First-principles data

| formula | symmetry | case | functional | remark | result |
|---|---|---|---|---|---|
| orthorhombic lanthanum manganese nitride LaMnN<sub>2</sub> | Pmmn, orthorhombic | - | r2SCAN and PBEsol+U | - | max. polar LO freq. 679 cm⁻¹ |
| monoclinic Ba<sub>2</sub>GeTe<sub>2</sub>Se<sub>2</sub> | P2<sub>1</sub>/m, monoclinic | electrons as charge carriers | HSE06+SOC | - | Seebeck coefficient (1e+18 cm⁻³ doping, 900 K) -634 μV K⁻¹; Seebeck coefficient (1e+19 cm⁻³ doping, 900 K) -436 μV K⁻¹; Seebeck coefficient (1e+20 cm⁻³ doping, 900 K) -240 μV K⁻¹; Seebeck coefficient (1e+21 cm⁻³ doping, 900 K) -79 μV K⁻¹ |
| monoclinic V<sub>2</sub>O<sub>3</sub>(SeO<sub>4</sub>)<sub>2</sub> | C2/c, monoclinic | electrons as charge carriers | HSE06+SOC | - | max. power factor/τ (T = 300 K) 9.3 ×10¹⁰ W/(m K² s); max. power factor/τ (T = 600 K) 14 ×10¹⁰ W/(m K² s); max. power factor/τ (T = 900 K) 13 ×10¹⁰ W/(m K² s) |
| Al2(SeO3)3 | P63/m | at 600 K | DFT-r2SCAN | - | wavenumber below which modes carry 50% of the heat in a polycrystal with 100 nm grains 62 cm⁻¹; wavenumber below which modes carry 90% of the heat in a polycrystal with 100 nm grains 156 cm⁻¹ |
| tetragonal zinc gold oxide ZnAu<sub>2</sub>O<sub>4</sub> | I4<sub>1</sub>/a, tetragonal | electrons as charge carriers | r2SCAN+SOC | The undoped crystal's own electrons and holes change the coefficient by 10 μV/K or more up to 10¹⁸ per cm³ at 900 K, and the second set's often at heavier doping and lower temperature too. Those values hang on the gap, and on giving electrons and holes the same relaxation time. r2SCAN usually makes a gap too narrow. HSE06 gives these bands a gap of 2.74 eV | max. power factor/τ (T = 300 K) 19 ×10¹⁰ W/(m K² s); max. power factor/τ (T = 600 K) 26 ×10¹⁰ W/(m K² s); max. power factor/τ (T = 900 K) 27 ×10¹⁰ W/(m K² s) |
| rhombohedral Ba<sub>3</sub>AgSbO<sub>6</sub> | R-3c, rhombohedral | - | DFT-r2SCAN | - | enthalpy of formation -2.3 eV per atom |
| monoclinic nickel titanium oxide NiTi<sub>2</sub>O<sub>5</sub> | C2/c, monoclinic | - | r2SCAN+U and HSE06 | - | max. polar LO freq. 891 cm⁻¹ |
| monoclinic manganese niobium sulfide MnNb<sub>2</sub>S<sub>6</sub> | C2/m, monoclinic | evaluated at temperature T = 300 K | r2SCAN+rVV10 | - | κ<sub>L</sub> ∥ a (within one 100 nm grain) 1.2 W/m·K; grain-interior phonon thermal conductivity parallel to b at 100 nm grain size 17 W/m·K; single-grain lattice thermal conductivity κ<sub>l</sub> (c axis, 100 nm grain) 5.9 W/m·K |